Q: What does r²SCAN+rVV10+SOC give for trigonal CaH₂S₂ (P3̄m1)?
A: The volume per atom is 19.0 Å^3/atom.

Task: estimate the AM05 result for orthorhombic Hg₂Sn₂STe₃ (Pmmm).
Answer: volume per atom 27.4 Å^3/atom

Task: estimate the LAK result for rhombohedral BaSrRhSi (R3m) (remark: doubtful).
Answer: average Fermi velocity 2.802 10⁵ m/s

Q: What does r2SCAN give for tetragonal Mg₂HfPb (P4/mmm) (+6.75% [100]/[001] shear strain)?
A: The density of states N(E) averaged over approximately E_F ± 0.2 eV is 0.419 states/eV per atom, the average Fermi velocity is 6.200 10⁵ m/s, the strain energy is 15.37 meV atom⁻¹ and the τ_shear is 3.393 GPa.